| Formula | Space group | System | Method | Remark | Result |
|---|---|---|---|---|---|
| Ga<sub>7</sub>AlTe<sub>3</sub>Se<sub>5</sub> | P3m1 | (0001) in-plane biaxial strain of +1.5% | MACE-MPA-0+D3(BJ) (machine-learned potential) | - | strain energy 3.053 meV atom⁻¹; direction-averaged in-plane stress σ<sub>ip</sub> (positive for tension) 1.217 GPa |
| LiFeBr<sub>2</sub>I<sub>2</sub> | C2 | (001) in-plane biaxial strain of +0.75% | SevenNet-0 (machine-learned potential) | - | strain energy 0.171 meV atom⁻¹; direction-averaged in-plane stress σ<sub>ip</sub> (positive for tension) 0.097 GPa |
| A15 Nb<sub>3</sub>Ir | - | uniaxial strain ∥ [111]: -0.5% | PET-OMAD-S (machine-learned potential) | - | strain energy 0.212 meV atom⁻¹; tension-positive uniaxial stress -0.894 GPa |
| ZnNbF6 | Fm-3m | -1.5% biaxial strain in the (001) plane, other dimensions held | DFT-PBEsol | - | strain energy 6.419 meV atom⁻¹; direction-averaged in-plane stress σ<sub>ip</sub> (positive for tension) -3.927 GPa |
| kesterite Cu<sub>2</sub>ZnGeTe<sub>4</sub> | - | uniaxial strain ∥ [001]: +0.5% | DFT (r2SCAN) | - | strain energy 0.098 meV atom⁻¹; tension-positive uniaxial stress 0.229 GPa |
| WTeO<sub>6</sub> | P6/mmm | +2.4% biaxial strain in (11-20), no Poisson relaxation | DFT (r2SCAN) | - | strain energy 23.62 meV atom⁻¹; direction-averaged in-plane stress σ<sub>ip</sub> (positive for tension) 10.59 GPa |
| B<sub>4</sub>SbAsP<sub>2</sub> | Pm | +1.5% [010]/[001] shear strain | DFT-PBEsol | - | strain energy 0.953 meV atom⁻¹; shear stress σ<sub>s</sub> 1.534 GPa |
| PrAgAl<sub>3</sub> | I4mm | +1.5% biaxial strain in (100), no Poisson relaxation | PET-OMat-S (machine-learned potential) | - | strain energy 5.093 meV atom⁻¹; direction-averaged in-plane stress σ<sub>ip</sub> (positive for tension) 2.520 GPa |
| Ta5Mn3 | P4/mmm | +0.75% uniaxial strain along [001] | MACE-MPA-0 (machine-learned potential) | - | strain energy 0.760 meV atom⁻¹; tension-positive uniaxial stress 2.095 GPa |
| Hf5Te4 | I4/m | +1% biaxial strain in the (001) plane | PET-MAD-S 1.6 (machine-learned potential) | - | strain energy 2.151 meV atom⁻¹; direction-averaged in-plane stress σ<sub>ip</sub> (positive for tension) 1.383 GPa |
| ThSi2-type yttrium disilicide | I4<sub>1</sub>/amd | (001) in-plane biaxial strain of +3.6% | DFT-PBEsol | doubtful | strain energy 10.25 meV atom⁻¹ |
| In<sub>2</sub>Al<sub>5</sub>As<sub>4</sub>Sb<sub>3</sub> | R3m | ε = +1.5% along [0001], all other strain components zero | PET-OMat-S (machine-learned potential) | - | strain energy 1.983 meV atom⁻¹; tension-positive uniaxial stress 1.509 GPa |
| tetragonal dimolybdenum boride | I4/mcm | uniaxial strain ∥ [001]: +1% | PET-OMAD-S (machine-learned potential) | - | strain energy 1.076 meV atom⁻¹; tension-positive uniaxial stress 2.883 GPa |
| SrCu<sub>2</sub>O<sub>2</sub> | I4<sub>1</sub>/amd | +2% biaxial strain in (100), no Poisson relaxation | rigid-ion Morse (force field) | - | strain energy 6.237 meV atom⁻¹; direction-averaged in-plane stress σ<sub>ip</sub> (positive for tension) 3.395 GPa |
| Hf2Ti2MoIr3 | I-4m2 | -0.5% biaxial strain in the (001) plane | DFT-PBEsol | - | strain energy 1.022 meV atom⁻¹; direction-averaged in-plane stress σ<sub>ip</sub> (positive for tension) -1.922 GPa |
| L12 TiPd<sub>3</sub> | - | (111) in-plane biaxial strain of -2% | MEAM (force field) | - | strain energy 11.96 meV atom⁻¹; direction-averaged in-plane stress σ<sub>ip</sub> (positive for tension) -6.770 GPa |
| As<sub>4</sub>Se<sub>2</sub>S<sub>3</sub> | C2/c | uniaxial strain ∥ [100]: -1.2% | PET-MAD-S 1.6+D3(BJ) (machine-learned potential) | - | strain energy 0.558 meV atom⁻¹; tension-positive uniaxial stress -0.598 GPa |
| YLuN<sub>2</sub> | P-3m1 | (0001) in-plane biaxial strain of +1.2% | PET-MAD-S 1.6 (machine-learned potential) | - | strain energy 4.532 meV atom⁻¹; direction-averaged in-plane stress σ<sub>ip</sub> (positive for tension) 4.266 GPa |
| Zr4Te5S | C2/m | -3% biaxial strain in the (010) plane | DFT-PBEsol | - | strain energy 21.55 meV atom⁻¹; direction-averaged in-plane stress σ<sub>ip</sub> (positive for tension) -4.779 GPa |
| Ga<sub>2</sub>TeS | R3m | uniaxial strain ∥ [1-100]: -1% | PBEsol+D3(BJ) | - | strain energy 0.656 meV atom⁻¹; tension-positive uniaxial stress -0.792 GPa |
| PbSn2Mg2Te5 | I4mm | +3% uniaxial strain along [110], other dimensions held | MACE-MPA-0 (machine-learned potential) | - | strain energy 6.640 meV atom⁻¹; tension-positive uniaxial stress 2.158 GPa |
| 15R-silicon carbide | - | uniaxial strain ∥ [1-100]: -1.6% | MEAM (force field) | - | strain energy 2.989 meV atom⁻¹; tension-positive uniaxial stress -5.744 GPa |
| Sr<sub>2</sub>MgO<sub>2</sub>I<sub>2</sub> | C2/m | (001) in-plane biaxial strain of +2% | DFT-PBEsol | - | strain energy 5.138 meV atom⁻¹; direction-averaged in-plane stress σ<sub>ip</sub> (positive for tension) 1.677 GPa |
| In<sub>2</sub>ZnN | Cmcm | uniaxial strain ∥ [100]: +3% | MACE-MPA-0 (machine-learned potential) | - | strain energy 1.843 meV atom⁻¹; tension-positive uniaxial stress 1.037 GPa |